Computed values

Formula & Symmetry & System & Functional & Remark & Result \\
\hline
GaHPbSn & P3m1 & - & DFT (r2SCAN) & doubtful & density of states within about 0.2 eV of the Fermi level 0.155 states/eV per atom \\
NiCo2Si & Fm-3m & - & DFT (PBE) & - & density of states within about 0.2 eV of the Fermi level 1.261 states/eV per atom; mean Fermi velocity 2.262 10⁵ m/s; spin polarisation near the Fermi level -55.54 %; largest spin moment on one atom 0.915 μB \\
Mn$_{2}$MoTi & Fm$\bar{3}$m & - & DFT (r2SCAN) & - & density of states within about 0.2 eV of the Fermi level 0.291 states/eV per atom; mean Fermi velocity 4.081 10⁵ m/s \\
Au$_{3}$Mg & Pm$\bar{3}$m & - & DFT-LDA & - & density of states within about 0.2 eV of the Fermi level 0.298 states/eV per atom; mean Fermi velocity 10.86 10⁵ m/s; shear modulus (Hill average) 32.74 GPa; Young's modulus (Hill average) 91.32 GPa; elastic constant C11 166.7 GPa; elastic constant C12 133.3 GPa \\
GaAlBi2 & P3m1 & -0.8% uniaxial strain along [0001] & rSCAN & doubtful: the k-mesh, or the interpolation on it, may be too coarse & density of states within about 0.2 eV of the Fermi level 0.021 states/eV per atom \\
A15 Mo3Al & Pm-3n & - & DFT (PBE) & - & density of states within about 0.2 eV of the Fermi level 0.445 states/eV per atom \\
indium mononitride & P$\bar{6}$m2 & - & WC & doubtful & density of states within about 0.2 eV of the Fermi level 0.193 states/eV per atom \\
ordered Ta$_{0.5}$Nb$_{0.5}$N & P3m1 & - & DFT (PBEsol) & - & density of states within about 0.2 eV of the Fermi level 0.248 states/eV per atom; mean Fermi velocity 3.262 10⁵ m/s \\
Ni$_{3}$PtSi$_{4}$ & R3 & +2.4% axial strain along [0001] at fixed cross-section & DFT-LDA & - & density of states within about 0.2 eV of the Fermi level 0.388 states/eV per atom \\
Li$_{2}$Si$_{2}$Sr & I4/mmm & - & DFT (PBE) & - & density of states within about 0.2 eV of the Fermi level 0.392 states/eV per atom; shear modulus (Hill average) 30.98 GPa; Young's modulus (Hill average) 72.58 GPa; elastic constant C11 76.37 GPa; elastic constant C12 26.77 GPa; elastic constant C13 19.45 GPa \\
AgSn3 & Cmmm & - & DFT (PBE) & - & density of states within about 0.2 eV of the Fermi level 0.427 states/eV per atom; mean Fermi velocity 8.964 10⁵ m/s \\
GaInSe$_{2}$Te & R3m & 3 GPa & PBE+D3(BJ) & - & density of states within about 0.2 eV of the Fermi level 0.249 states/eV per atom \\
Cu$_{3}$O$_{5}$Sr$_{2}$ & Immm & -3% (100) biaxial strain & DFT (PBEsol) & - & density of states within about 0.2 eV of the Fermi level 0.373 states/eV per atom; energy relative to the unstrained cell 22.96 meV/atom; mean in-plane stress, positive in tension -10.25 GPa \\
Sn6PAs3 & R-3m & - & DFT (PBEsol) & doubtful & density of states within about 0.2 eV of the Fermi level 0.277 states/eV per atom \\
Cu2Sb & P4/nmm & -1.5% uniaxial strain along [110], other dimensions held & vdW-DF2 & - & density of states within about 0.2 eV of the Fermi level 0.371 states/eV per atom \\
N$_{2}$SiSr & P4/nmm & - & DFT (PBEsol) & doubtful & density of states within about 0.2 eV of the Fermi level 0.079 states/eV per atom \\